DFT results

- C9H8Br2O3 (space group P2_1): r2SCAN+rVV10 effective mass of electrons along the crystallographic b axis 2.4 m_0, electron mass parallel to the a-axis 2.9 m_0
- Ba2InSn3 (space group Cm): r²SCAN shear modulus of elasticity 23.0 GPa, tensile modulus 56.8 GPa, Poisson's ratio ν 0.23, crystal density 5.77 g/cm3, bulk modulus B 34.5 GPa, A^U 1.4
- Li2CeTeO6 (space group R-3): r²SCAN Vzz at the Li nucleus 0.167 ×10²¹ V/m², ηQ(Li) 0.00, magnitude of CQ(Li) 0.161 MHz, highest Li NQR frequency 0.081 MHz, Vzz at the Ce nucleus -21.7 ×10²¹ V/m², ηQ(Ce) 0.00
- CuInCr4S8 (space group R3m): r²SCAN plasma energy 1.21 eV, root-mean-square Fermi velocity 1.79 ×10⁵ m/s, λ × ρ0 63.9 ×10⁻¹⁶ Ω m², minimum plasma frequency 1.16 eV, highest plasma frequency ωp in any direction 1.24 eV, ρλ product along the best axis 62.5 ×10⁻¹⁶ Ω m²